Simulation summary

| Crystal | Symmetry | Case | Functional | Result |
|---|---|---|---|---|
| TiMoVCrC2 | P4mm | - | DFT (PBEsol) | lowest optical-branch frequency at the BZ center (negative for an imaginary mode) 161.8 cm-1 |
| PbBrI | R-3m | biaxially strained by +2% in the (0001) plane | DFT-LDA | lowest optical-branch frequency at the BZ center (negative for an imaginary mode) 19.11 cm-1 |
| BaSrGa | F-43m | - | PET-MAD-S 1.6 (machine-learned potential) | lowest optical-branch frequency at the BZ center (negative for an imaginary mode) 93.41 cm-1 |
| Ti4Cr4C3N | I4mm | - | r2SCAN meta-GGA | lowest optical-branch frequency at the BZ center (negative for an imaginary mode) 191.9 cm-1 |
| CdAl4As4S | R3m | - | PET-MAD-S 1.6 (machine-learned potential) | lowest optical-branch frequency at the BZ center (negative for an imaginary mode) 41.03 cm-1; orientation-averaged phonon thermal conductivity at room temperature 20.16 W m⁻¹ K⁻¹; phonon thermal conductivity κph in the plane normal to c at room temperature 26.13 W m⁻¹ K⁻¹; isotropic average of the lattice thermal conductivity tensor at room temperature in the absence of isotopic disorder 20.46 W m⁻¹ K⁻¹ |
| TaNbN | P31m | - | DFT (PBEsol) | lowest optical-branch frequency at the BZ center (negative for an imaginary mode) 128.3 cm-1; basal-plane ρe-ph at room temperature 35.64 micro-ohm cm; c-axis electron-phonon resistivity at room temperature 21.56 micro-ohm cm; total EPC strength λ 0.404; electron MFP at room temperature 5.585 nm |
| YAgOS | R-3m | - | r2SCAN meta-GGA | lowest optical-branch frequency at the BZ center (negative for an imaginary mode) 75.62 cm-1 |
| Pd2FeAu | P4/mmm | - | DFT (PBEsol) | lowest optical-branch frequency at the BZ center (negative for an imaginary mode) 83.71 cm-1 |
| AlB4N5 | I-4 | - | GFN1-xTB (tight binding) | lowest optical-branch frequency at the BZ center (negative for an imaginary mode) 383.3 cm-1 |
| Ti2TaVGe2 | P-4m2 | at the lattice parameters of Ti2ZrVGe2 | PET-MAD-S 1.6 (machine-learned potential) | lowest optical-branch frequency at the BZ center (negative for an imaginary mode) 105.7 cm-1 |
| In2GaAlP4 | Pm | -1% uniaxial strain parallel to [010] | DFT (PBEsol) | lowest optical-branch frequency at the BZ center (negative for an imaginary mode) 50.92 cm-1 |
| CsCaI3 | Cmcm | - | HSE06 hybrid DFT | lowest optical-branch frequency at the BZ center (negative for an imaginary mode) 29.58 cm-1 |
| ZrInSi2 | P4/mmm | - | PET-OMAD-S (machine-learned potential) | lowest optical-branch frequency at the BZ center (negative for an imaginary mode) 86.89 cm-1 |
| Cd4S2SeTe | Cm | - | Stillinger-Weber (force field) | lowest optical-branch frequency at the BZ center (negative for an imaginary mode) 69.95 cm-1 |
| IrPt3Si8 | Pm-3m | - | DFT-LDA | lowest optical-branch frequency at the BZ center (negative for an imaginary mode) 105.2 cm-1 |
| K2RuZnC6N6 | Fm-3m | - | MACE-MPA-0 (machine-learned potential) | lowest optical-branch frequency at the BZ center (negative for an imaginary mode) -99.59 cm-1 |
| TaWCo6 | P4/mmm | - | DFT (PBEsol) | lowest optical-branch frequency at the BZ center (negative for an imaginary mode) 129.8 cm-1; basal-plane ρe-ph at room temperature 13.08 micro-ohm cm; c-axis electron-phonon resistivity at room temperature 14.22 micro-ohm cm; total EPC strength λ 0.185; electron MFP at room temperature 9.139 nm |
| TaNb5 | C2/m | - | PET-MAD-S 1.6 (machine-learned potential) | lowest optical-branch frequency at the BZ center (negative for an imaginary mode) 95.89 cm-1 |
| Fe2BiNbO6 | R3 | - | rVV10 | lowest optical-branch frequency at the BZ center (negative for an imaginary mode) -187.1 cm-1 |
| Ta2Os | P-3m1 | - | r2SCAN meta-GGA | lowest optical-branch frequency at the BZ center (negative for an imaginary mode) 143.2 cm-1 |
| HfSeTe | P3m1 | at 3 GPa | rVV10 | lowest optical-branch frequency at the BZ center (negative for an imaginary mode) 90.09 cm-1 |
| BiTeS | C2/m | +3.6% uniaxial strain parallel to [010] | PET-OMAD-S (machine-learned potential) | lowest optical-branch frequency at the BZ center (negative for an imaginary mode) 34.16 cm-1 |
| Al2Ir | Pmmm | - | r2SCAN meta-GGA | lowest optical-branch frequency at the BZ center (negative for an imaginary mode) 73.00 cm-1 |
| AgZrSe2 | P-3m1 | - | HISS | lowest optical-branch frequency at the BZ center (negative for an imaginary mode) 49.74 cm-1 |
| NaSbSe2 | R-3m | biaxially strained by -1.5% in the (11-20) plane | r2SCAN meta-GGA | lowest optical-branch frequency at the BZ center (negative for an imaginary mode) 43.88 cm-1 |
| Ca2Ti3O8 | C2/m | at 15 GPa | r2SCAN meta-GGA | lowest optical-branch frequency at the BZ center (negative for an imaginary mode) 121.1 cm-1; average high-frequency dielectric constant 4.540; long-wavelength refractive index n∞ averaged over polarisation directions 2.131 |
| Sn5SSe2Te2 | R3m | - | DFT (PBEsol) | lowest optical-branch frequency at the BZ center (negative for an imaginary mode) 16.66 cm-1 |
| Sc6Sn2C | Fm-3m | - | DFT (PBEsol) | lowest optical-branch frequency at the BZ center (negative for an imaginary mode) 104.2 cm-1; total EPC strength λ 0.310; electron MFP at room temperature 3.747 nm |
| Sb3Se2 | R-3m | biaxially strained by -2.4% in the (0001) plane | HSE06 hybrid DFT | lowest optical-branch frequency at the BZ center (negative for an imaginary mode) 32.12 cm-1 |
| Ca2BN2Br | R-3m | - | DFT (PBEsol) | lowest optical-branch frequency at the BZ center (negative for an imaginary mode) 76.58 cm-1; orientation-averaged phonon thermal conductivity at room temperature 5.995 W m⁻¹ K⁻¹; phonon thermal conductivity κph in the plane normal to c at room temperature 7.171 W m⁻¹ K⁻¹; c-axis lattice thermal conductivity at room temperature 3.642 W m⁻¹ K⁻¹; isotropic average of the lattice thermal conductivity tensor at room temperature in the absence of isotopic disorder 6.125 W m⁻¹ K⁻¹ |
| orthorhombic SrCuO2 | - | 2.5 GPa | HSE06 hybrid DFT | lowest optical-branch frequency at the BZ center (negative for an imaginary mode) 82.74 cm-1 |
| BaHfBi2 | R-3m | -2% biaxial strain in the (0001) plane | DFT (PBEsol) | lowest optical-branch frequency at the BZ center (negative for an imaginary mode) 73.57 cm-1 |